Simulation summary

At the HSE06 (partly with r²SCAN force constants) + T-matrix and Boltzmann transport level, substitutional yttrium in diamond (carbon) (1×10²⁰ cm⁻³ of defects in the -1 charge state, neglecting phonon-carrier scattering) (remark: the same calculation in r2SCAN missed its lab check on dopants that give free carriers; from a small supercell, whose images affect the defect strongly) shows a reduction of the lattice thermal conductivity at 300 K of 84 % and an added thermal resistivity at 300 K of 2.0 m K/kW. According to RPBE//rev-vdW-DF2, the decomposition of chemisorbed or physisorbed CH<sub>3</sub>CH<sub>2</sub>CH<sub>3</sub> to surface-bound CH<sub>3</sub>CH<sub>2</sub>CH<sub>2</sub> and H on N/Ti-terminated TiN(100) has an energy of the transition state relative to the gas-phase reactant of 2.00 eV. According to r2SCAN meta-GGA, an O atom (bonded to 3 In and 1 Zn; 3.66 Å from the defect) at interstitial H (charge -1; as a hydroxyl; nearest metals Ga at 2.4 Å, In at 2.6 Å, In at 2.8 Å, Ga at 2.8 Å and In at 2.8 Å) in low-density a-InGaZnO<sub>4</sub> (ρ = 5.53 g/cm³) (remark: not checked against measurements; a learned potential made the glass; the structure isn't a minimum in HSE06; metals trap two of the electrons, and in HSE06 such forms are almost never as stable as charge +1; includes a lasting rearrangement of the glass; without the cell's charged background, about 0.2 eV higher per unit of positive charge; with the core hole its sign may differ) has an initial-state O 1s binding-energy shift (relative to its element's mean in the defect-free film) of 0.01 eV and an initial-state O 1s binding-energy shift (relative to the same atom without the defect) of 0.01 eV. At the DD-r²SCAN level, a vacancy on the aluminum sublattice in aluminum nitride (AlN) (N↑ − N↓ equivalent to 2 μB at q = -1 and 1 μB at q = -2) (remark: from an extrapolated curve; such barriers missed their lab check, and real ones can be far lower) shows a classical capture barrier from the configuration-coordinate curves (hole capture at charge -2) of 1.91 eV. At the scalar-relativistic Hartree-Fock level, the isolated neutral Ti–In diatomic system (head-on approach along the lowest potential curve found, at the stated c.m. energy) (remark: not checked against measurements) shows a distance of closest approach (at 1 eV) of 2.349 Å, a distance of closest approach (at 3 eV) of 2.086 Å, a distance of closest approach (at 10 eV) of 1.759 Å, a distance of closest approach (at 30 eV) of 1.443 Å, a distance of closest approach (at 100 eV) of 1.112 Å and a distance of closest approach (at 300 eV) of 0.840 Å. At the RPBE//rev-vdW-DF2 level, the reaction RhCl2* → RhCl* + Cl* on Rh(111) precovered with 15.9 Si per nm² (1.01 nm² cell) (remark: a bond is so stretched that an adsorbate may be little more than its pieces) shows an activation barrier from the adsorbed reactant of 0.30 eV. According to r²SCAN on HSE06 geometries, a vacancy of Si next to a vacancy of Si in diamond cubic Si in Fd-3m (charge +1, spin 1/2, about C2h symmetry, nucleus: Si with 4 Si at 2.35 to 2.37 Å, 3.8 Å from the atom with the most spin, mean of 2 alike) (remark: the ground state is unsure; not the lowest state that a search found; the isotropic part lacks core polarization) has an isotropic ²⁹Si hyperfine coupling a of -21.6 MHz and an axial ²⁹Si hyperfine coupling b (A∥ = a + 2b) of -2.71 MHz. At the r²SCAN ΔSCF on r²SCAN+rVV10 geometries level, an O atom (in C3H7AlO; bonded to C and Al; accepting an H bond from O) of the adsorbed product of the step O-AlMe(OiPr)* + H → O-Al(OiPr)* + CH4 (earlier: AlMe2(OiPr) monomer binds at O-H and loses Me as CH4) on α-cristobalite SiO2(101) with 4.9 single silanols per nm² (coverage 0.61 per nm²) (remark: not checked against measurements; the product may have lower forms) shows a core-level O 1s binding-energy shift (relative to O bonded to C and Al in gaseous AlMe2(OiPr)) of -0.04 eV, an initial-state part of the O 1s shift (relative to O bonded to C and Al in gaseous AlMe2(OiPr)) of 0.76 eV and a final-state (screening) part of the O 1s shift (relative to O bonded to C and Al in gaseous AlMe2(OiPr)) of -0.80 eV. At the PBE0-D3(BJ)//ωB97X-D3(BJ) level, the gas-phase dissociative ionization e⁻ + HfMe(OMe) → Hf(OMe)⁺ + CH3 + 2 e⁻ (remark: not checked against measurements) shows a thermochemical threshold energy at 0 K of 8.99 eV. According to HSE06 + Boltzmann transport with a constant mean free path, cubic NiAsSe in P2<sub>1</sub>3, #198 (structure optimized with r2SCAN) (remark: not checked against measurements) has a transverse orbital magnetoresistance Δρ/ρ (averaged over three axes, with field times mean free path at 100 T nm) of 1.0 %, a transverse orbital magnetoresistance Δρ/ρ (averaged over three axes, with field times mean free path at 1000 T nm) of 40 %, a longitudinal orbital magnetoresistance Δρ/ρ (averaged over three axes, with field times mean free path at 100 T nm) of 0.66 % and a longitudinal orbital magnetoresistance Δρ/ρ (averaged over three axes, with field times mean free path at 1000 T nm) of 27 %. At the DD-r²SCAN level, a vacancy on the gallium sublattice next to a tin dopant on a gallium site in beta-gallium oxide (lowest-energy structure taken separately for each charge) (remark: the supercell may bias an open shell's anisotropy; not checked against measurements) shows a slope of the formation energy with tensile biaxial strain in the (001) plane (charge 0) of 27 meV/% and a slope of the formation energy with tensile strain under uniaxial stress along [100] (charge 0) of -40 meV/%. At the optB88-vdW//rev-vdW-DF2 level, cyclo[CH(SiI2)CHCHCHCH] adsorbed on Ru/Si-terminated CsCl-type RuSi(110) (remark: the same calculation in rev-vdW-DF2 missed its lab check) shows a formation energy (against HI(g), SiH4(g), CH4(g) and H2(g)) of 1.90 eV. According to RPBE at r²SCAN's lattice, a hafnium dopant on a silicon site next to a carbon dopant on a silicon site in β-silicon nitride (charge -3, C1 symmetry, local vibrational mode: the 2nd highest of 2 found about its light atoms) (remark: the defect has a further local mode, which wasn't calculated; may lie within the host's longitudinal optical band) has a harmonic wavenumber of 1127 cm-1. According to r²SCAN with HSE06 band edges, a nickel dopant on an aluminum site in cubic aluminum phosphide (remark: less sure for a partly filled d or f shell; this method missed its lab check) has a transition level above valence band (0/-1) of 1.15 eV and a transition level below conduction band (0/-1) of 1.14 eV. At the optB86b-vdW on r²SCAN geometries level, a platinum dopant on a silicon site in tetragonal tungsten disilicide (WSi<sub>2</sub>) in I4/mmm, #139 (chemical potentials bounded by the elemental phases or spontaneous vacancy formation, competing compounds not considered) (remark: not checked against measurements; may not be converged with the cell's size) shows a solution energy (W-rich, Pt from bulk Pt) of 1.29 eV and a solution energy (Si-rich, Pt from bulk Pt) of 1.75 eV. At the RPBE on r²SCAN+rVV10 geometries level, one Y atom on free-standing monolayer 1T-PtSe2 with one Se vacancy in the upper face (remark: the same calculation in r2SCAN+rVV10 missed its lab check) shows an energy relative to the free atom (at the transition state for passing through) of -3.95 eV and an energy relative to an adatom on the pristine sheet (at the transition state for passing through) of -0.42 eV. At the r²SCAN+rVV10 level, Ca-doped polar orthorhombic Hf<sub>0.5</sub>Zr<sub>0.5</sub>O<sub>2</sub> (Pca2₁) with Ca on 3.12% of cation sites and charge-compensating vacancies on 1.56% of O sites (Zr<sub>16</sub>Hf<sub>15</sub>CaO<sub>63</sub> SQS supercell, one configuration, matched to the polar phase's (001) plane at -3% biaxial strain, own lowest-energy orientation) shows a mean Bader charge of Ca of 1.57 e, a mean Bader charge of Hf of 2.72 e, a mean Bader charge of Zr of 2.68 e and a mean Bader charge of O of -1.35 e. At the LAK ΔSCF on r²SCAN geometries level, the mean line of the regular N atoms inside the electrode in a stack of amorphous ZrO<sub>2</sub> sandwiched between TiN(001) electrodes (remark: one small model of the interface; the stack has a lower, rebuilt form) shows a core-level N 1s binding energy (from the Fermi level, calibrated to one measured line) of 397.09 eV. At the PBEsol ΔSCF on r²SCAN+rVV10 geometries level, a C atom (bonded to 3 H and C; 0.6 Å above the adsorbate-free surface's top heavy atom) of intact adsorbed acetylacetone (enol) on a-Al<sub>2</sub>O<sub>3</sub> (7.2 OH/nm²) (at a coverage of 0.90/nm²) (remark: one small patch, and a learned potential made the glass; the surface is metastable, as it has a lower form) shows a core-level C 1s binding energy (from the vacuum level of the adsorbate-free surface, calibrated to one measured line) of 290.29 eV. At the scalar-relativistic Hartree-Fock level, an isolated pair of neutral Be and Rb atoms (lowest electronic state found, relative to the separate atoms) (remark: not checked against measurements) shows an interaction energy (1.4 Å apart) of 11.47 eV, an interaction energy (1.5 Å apart) of 8.589 eV, an interaction energy (1.6 Å apart) of 6.646 eV, an interaction energy (1.8 Å apart) of 4.363 eV, an interaction energy (2 Å apart) of 3.143 eV and an interaction energy (2.2 Å apart) of 2.302 eV. According to r²SCAN+rVV10, a substrate-free Hf<sub>0.5</sub>Zr<sub>0.5</sub>O<sub>2</sub> film 5 cation layers thick, cut parallel to the (111) plane of the monoclinic P21/c crystal (alternating Hf and Zr planes, 1 O per surface per 49 Å² cell replaced by 2 F each) (remark: not checked against measurements) has a mean bond length of O bound to 3 cations (at the face with the lower vacuum level) of 2.16 Å, a mean Bader charge of O bound to 3 cations (at the face with the lower vacuum level) of -1.33 e, a mean bond length of O bound to 4 cations (at the face with the lower vacuum level) of 2.19 Å and a mean Bader charge of O bound to 4 cations (at the face with the lower vacuum level) of -1.36 e. According to optB88-vdW//rev-vdW-DF2, the reaction SiH3Br* → SiH2Br* + H* on Si-terminated TaSi2(10-12) (remark: the same calculation in rev-vdW-DF2 missed its lab check; it probably has a faster way to split) has an activation barrier from the adsorbed reactant of 0.61 eV and an energy of the transition state relative to the gas-phase reactant of 0.19 eV. At the rev-vdW-DF2//r²SCAN+rVV10 level, the reaction C4H9S* → C4H8 + S* + H* at a full inhibitor layer of butanethiol (bound by BuSH + OH* → C4H9S* + H2O; 3.1 per nm²) on a-Ta<sub>2</sub>O<sub>5</sub> (4.7 OH/nm²) (surface cell area 1.27 nm²) (remark: r2SCAN+rVV10 missed its lab check on layers' densities and losses; one patch of a glass that a learned potential made; the slab has a lower form) shows an activation barrier of 1.82 eV, a reaction energy (to the adsorbed products) of 1.40 eV, a reaction energy (to the separated products) of 1.89 eV and a desorption energy of the gaseous product of 0.49 eV. According to r2SCAN meta-GGA, a Ga atom (bonded to 4 O; 3.76 Å from the defect) at interstitial H (charge +1; as a hydroxyl; nearest metals Ga at 2.4 Å, In at 2.7 Å, In at 2.7 Å, Ga at 3.0 Å and Zn at 3.3 Å) in a-InGaZnO (In:Ga:Zn = 1:3:2) (remark: such values missed their lab check; a learned potential made the glass) has a quadrupole coupling C_Q of ⁷¹Ga of -11.3 MHz and a field-gradient asymmetry η of 0.20. According to harmonic transition-state theory on rev-vdW-DF2, AlHI(ads) → AlI(ads) + H(ads) on the Cu(111) surface (remark: this method missed its lab check on barriers; an adsorbate has partly split) has a log10 of the forward rate constant in s⁻¹ (200 °C) of 10.0, a log10 of the forward rate constant in s⁻¹ (300 °C) of 10.4 and a log10 of the forward rate constant in s⁻¹ (400 °C) of 10.8. According to transition-state theory on rev-vdW-DF2//r²SCAN+rVV10, isopropoxodimethylaluminium adsorbed on a full inhibitor layer of butanethiol (bound by BuSH → C4H9S* + ½ H2; 5.7 per nm²) on Ru(0001) (clean surface) (1.57 nm² periodic slab, gas held at 10 Pa) (remark: not checked against measurements; with estimated vibrations) has a log10 of the equilibrium fractional coverage by the intact molecule, ignoring reactions (250 °C) of -10.7. According to r²SCAN-D4/SMD//B3LYP-D4, Si–N bond cleavage in Si(OH)<sub>3</sub>-NHSiH<sub>3</sub> (a silicon nitride cluster model) by HF<sub>2</sub>⁻ with NH<sub>4</sub>⁺ in aqueous solution (1 M pre-complexed etchant, +3 explicit H2O, associative route) (remark: this method missed its lab check) has a Gibbs energy of the reactant complex relative to the separated reactants (25 °C) of 1.4 kJ/mol, a Gibbs energy of the first transition state relative to the separated reactants (Si-F forms, 25 °C) of 47.1 kJ/mol, a Gibbs energy of the first intermediate relative to the separated reactants (adduct, 25 °C) of 22.7 kJ/mol, a Gibbs energy of the second transition state relative to the separated reactants (H transfer, 25 °C) of 30.1 kJ/mol, a Gibbs energy of the second intermediate relative to the separated reactants (adduct, 25 °C) of -5.5 kJ/mol and a Gibbs energy of the product complex relative to the separated reactants (25 °C) of -36.9 kJ/mol. According to r²SCAN+rVV10, an O atom (bonded to H and C, and to Al of the surface) of intact adsorbed MeOH on bare Al(111) slab (at a coverage of 0.91/nm²) has a bond length O-H of 0.97 Å, a bond length O-C of 1.45 Å, a bond length O-Al (to the surface) of 2.05 Å and a height above the adsorbate-free surface's top heavy atom of 2.3 Å. At the ωB97M-V//ωB97X-D3(BJ) level, OsI₄⁺ → OsI₃⁺ + I (gas phase) (remark: not checked against measurements; the ion may have a lower form) shows a dissociation energy at 0 K of 1.80 eV. According to HSE06 on r²SCAN geometries, a Ga atom (bonded to 5 O; 3.99 Å from the defect) at an O vacancy holding one H (charge +1; as H on metal; the missing O was bonded to 3 Ga; nearest metals Ga at 1.8 Å, Ga at 2.0 Å, Ga at 2.0 Å, Zn at 3.2 Å and Ga at 3.4 Å) in amorphous Ga-Zn mixed oxide with a molar Ga-to-Zn ratio of 5:1 (remark: such values missed their lab check; a learned potential made the glass; includes a lasting rearrangement of the glass) has a quadrupole coupling C_Q of ⁷¹Ga of 20.0 MHz. According to rev-vdW-DF2, the reaction MoOCl4(g) + 5 SiH3Cl(g) → MoSi2(s) + 2 SiCl2(g) + SiO(g) + 5 H2(g) + 5 HCl(g) (remark: this method missed its lab check, putting depositions too far uphill) has an electronic reaction energy of 3.67 eV, a reaction free energy with each gas at 1 bar (200 °C) of -0.78 eV, a reaction free energy with each gas at 1 bar (300 °C) of -1.63 eV and a reaction free energy with each gas at 1 bar (400 °C) of -2.48 eV. At the ωB97M-V/C-PCM//B3LYP-D4 level, the aqueous cleavage of the Si-C bond of SiF3-CH3 (a cluster model of a low-k organosilicate) by OH⁻ (2 further explicit waters, etchant at 1 mol/L, associative path) (remark: this method missed its lab check; the change with temperature is unreliable) shows a log10 of the Eyring rate per bond in s⁻¹ (80 °C, 1 mol/L of etchant) of -8.4.